Simulation summary

DFT-HSE06 gives an N dangling bond (backed by two Si) with added H near the interface of SiO2 on Si3N4 (model 2) (0.9 Å from interface 2 on the amorphous Si$_3$N$_4$ side) (remark: one site in one model; shallow levels aren't counted; a lower structure may be missing) a most stable charge state over the full E$_F$ range of the a-Si$_3$N$_4$ bandgap of 0.00 e.